crystal & space group & case & functional & relaxation energy (unrelaxed minus relaxed) [eV] & average bond length in the island [angstrom] & mean height relative to the bare terrace [angstrom] \\
\hline
cubic Cu & Fm-3m, cubic & triangle-shaped copper nanoisland containing 6 atoms on the (111) terrace, non-reconstructed, single atomic layer continuing the substrate stacking, 6×6 surface unit cell, A-step terminated (square microfacets) & DFT (PBEsol) & 0.18 & 2.447 & 1.94 \\